When a free-standing (-111) film of 6 cation layers cut from monoclinic (P21/c) ZrO2 (bare, doped with 1 Ce for Zr per 44 Å² cell, dopants in the outermost cation layer) is calculated with LDA on r2SCAN+rVV10 geometries (remark: the same calculation in r2SCAN+rVV10 missed its lab check), the E(Ce at site) − E(Ce at mid-film), negative if favorable is -0.892 eV per Ce.
When extra O atom at an interstitial site near the amorphous Al2O3/amorphous In3GaZn2O8 interface (a-In3GaZn2O8, 6.2 Å from interface 2, neighbours 1 In + 2 O at q = +2, 2 In + 1 Zn at q = -2) is calculated with hybrid DFT (HSE06) (remark: one site in one model; shallow levels aren't counted; the defect moves or rebonds away from this site; its depth differs with its charge), the thermodynamically stable charge state with E_F at the valence band maximum of amorphous In3GaZn2O8 is 2 e and the stable charge state at the CBM of amorphous In3GaZn2O8 is -2 e.
When Si2H6 adsorbed on a silicon-terminated Mo3Si(110) slab precovered with 17.7 fluorine atoms per nm² (A = 1.35 nm²) is calculated with rev-vdW-DF2 (remark: this method missed its lab check on clean surfaces; the surface itself rearranges; it may split as it lands), the adsorption energy ΔE_ads (exothermic negative) is -0.28 eV.
We ran hybrid DFT (HSE06) on a Ga dangling bond with N_3 back-bonding and an added O, near the Si3N4/Al0.25Ga0.75N interface on the polar faces (depth 0.6 Å in Al0.25Ga0.75N from interface 1 between metal-polar (0001) Al0.25Ga0.75N and Si3N4) (remark: one site in one model; the passivant also bonds to other atoms) and found that its total spin magnetization in charge state -1 is 0.00 μ_B, its minimum bond length at the O atom (O–Si bond), charge state -1 is 1.601 angstrom and its Q(O) from IAO analysis, charge state -1 is -0.87 e.
When Ce-substituted ZnO (P63mc, Zn-site dopant fraction 2.08%, dopant density 8.8×10²⁰ cm⁻³) (periodic neutral dopants, r2SCAN lattice of the undoped material, dopant site symmetry m, SOC not included) is calculated with DFT (r2SCAN) (remark: not checked against measurements; another form is close in energy, and other methods may prefer it; the relaxation didn't fully converge), the mean energy of the minority-spin Ce f level in the conduction band (above the valence band edge) is 4.13 eV, the bottom of the minority-spin Ce f level in the conduction band (above the valence band edge) is 3.57 eV, the top of the minority-spin Ce f level in the conduction band (above the valence band edge) is 4.92 eV, the filling of the minority-spin Ce f level in the conduction band is 0.0 % and the share on Ce of the minority-spin Ce f level in the conduction band is 80 %.
When an O atom (bonded to 2 In and 2 Zn; 3.36 Å from the defect) at interstitial H (charge -1; as a hydroxyl; nearest metals In at 2.2 Å, Zn at 2.3 Å, Zn at 2.3 Å, Zn at 2.5 Å and Zn at 2.8 Å) in amorphous In-Zn mixed oxide with a molar In-to-Zn ratio of 1:1 is calculated with HSE06 on r2SCAN geometries (remark: such values missed their lab check; a learned potential made the glass; it may ionize in a larger cell; metals trap two of the electrons, and in HSE06 such forms are almost never as stable as charge +1), the oxygen-17 quadrupolar coupling C_Q is 4.59 MHz.
When a pair made of N on the B site and a Mg dopant on a B site (N_{B}–Mg_{B}) in h-BN (at the measured lattice, charge 0, spin 1/2, about C1 symmetry, nucleus: N with 3 N at 1.31 to 1.41 Å, part of the defect and with the most spin) is calculated with r2SCAN on HSE06 geometries, the quadrupolar coupling constant C_Q for nitrogen-14 is -5.73 MHz and the net spin within the atom's Voronoi cell is 0.421 electrons.
When a pair made of an interstitial Li atom and a C dopant on a Si site (Li_{i}–C_{Si}) in alpha-quartz SiO2 (space group #154) (charge 0, spin 1/2, about C1 symmetry, nucleus: Si with 4 O at 1.61 to 1.62 Å, 2.92 Å from the atom with the most spin) is calculated with r2SCAN on HSE06 geometries (remark: the isotropic part lacks core polarization), the ²⁹Si isotropic hf coupling (A_xx + A_yy + A_zz)/3 is -14.3 MHz and the ²⁹Si anisotropic HFCC A_aniso (A∥ = A_iso + 2A_aniso) is -2.33 MHz.
We ran r2SCAN ΔSCF on r2SCAN+rVV10 geometries on a Cl atom (in Cl3Hf; bonded to Hf; Cl-Hf 2.29 Å) of the adsorbed product of the step HfCl4 → HfCl3* + Cl* on bare InAs(110) (coverage 0.64 per nm²) (remark: not checked against measurements; the product may have lower forms) and found that its Cl 2p3/2 BE shift (reference: Cl attached to Hf in HfCl4 vapor) is -1.59 eV, its initial-state contribution to the chlorine 2p3/2 chemical shift from chlorine bonded to hafnium in HfCl4 vapour is 0.03 eV and its final-state relaxation contribution to the Cl 2p3/2 chemical shift from chlorine bonded to hafnium in the free HfCl4 molecule is -1.62 eV.
When the fourth transition state (TS4) of water attack on the Si-O bond of the SiO2 model cluster Si(OSiH3)(OH)2-OH in aqueous solution (3 further explicit waters, in pure water, associative path; at this point: Si-O breaks) is calculated with B3LYP-D4/C-PCM, the Si–O distance to the leaving group is 2.257 angstrom and the imag. freq. (abs. value) is 128 1/cm.
When an In vacancy near the heterointerface of In0.5Ga0.5As grown pseudomorphically on InP(001) (in InP, 3.7 Å from interface 1, bonded to 4 P atoms) is calculated with hybrid DFT (HSE06) (remark: one site in one model; the defect moves or rebonds away from this site), the total spin magnetization in charge state 0 is 1 μ_B, the minimum P–P distance across the vacancy (q = 0) is 2.26 angstrom and the peak single-atom spin from Hirshfeld population analysis, on In, in the 0 charge state is 0.22 μ_B.
We ran DD-r2SCAN on a La dopant on a Ca site (La_{Ca}) in cubic CaF2 (total magnetization (μB): 0 for q = +1, 1 for q = 0) (remark: such values missed their lab check) and found that its energy released on relaxing charge state +1 from the equilibrium geometry of charge state 0 to its own is 1.72 eV, its electron–phonon coupling strength (Huang–Rhys factor) in charge state +1, from the geometry of charge state 0 is 42, its effective harmonic phonon energy of the q = +1 potential energy curve in the +1/0 configuration coordinate diagram is 36 meV, its energy released on relaxing charge state 0 from the equilibrium geometry of charge state +1 to its own is 1.55 eV, its electron–phonon coupling strength (Huang–Rhys factor) in charge state 0, from the geometry of charge state +1 is 37 and its effective harmonic phonon energy of the q = 0 potential energy curve in the +1/0 configuration coordinate diagram is 36 meV.
When a Ni atom (in C3NiO3; bonded to 3 C, and to 3 W of the surface) of the adsorbed product of the step Ni(CO)4 → Ni(CO)3* + CO* on pristine W(110) (surface coverage 0.88 nm⁻²) is calculated with RPBE ΔSCF on r2SCAN+rVV10 geometries (remark: not checked against measurements; the product may have lower forms; less sure for a transition metal in a compound), the work-function-corrected Ni 2p3/2 binding energy shift vs. Ni with 4 bonded C neighbours in Ni(CO)4 vapour (Φ of the adsorbate-free surface added) is -3.48 eV.
When Ga on As's site next to Ga on As's site in zinc-blende GaAs (space group F-43m) (charge -1, spin 1/2, about C1 symmetry, nucleus: As with 4 Ga at 2.45 to 2.47 Å, 3.99 Å from the atom with the most spin) is calculated with r2SCAN on HSE06 geometries (remark: sensitive to the k-mesh), the ⁷⁵As NQCC is -10.5 MHz and the net spin within the atom's Voronoi cell is 0.040 electrons.
When an In atom (bonded to 5 O at 2.10 to 2.21 Å) in amorphous In-Zn mixed oxide with a molar In-to-Zn ratio of 5:1 (defect-free quenched configuration #3) is calculated with DFT (r2SCAN) (remark: such values missed their lab check, which had only other elements; a learned potential made the glass), the quadrupole coupling constant C_Q of ¹¹⁵In is 161 MHz and the asymmetry parameter η of the electric field gradient tensor is 0.62.
When the gas-phase dissociative ionization e⁻ + Zr(NMe2)2 → Zr(NMe2) + NMe2⁺ (rearranged) + 2 e⁻ is calculated with B2GP-PLYP-D3(BJ)//ωB97X-D3(BJ) (remark: not checked against measurements; a ground state's spin is unsure), the thermochemical reaction threshold ΔE(0 K) is 9.59 eV.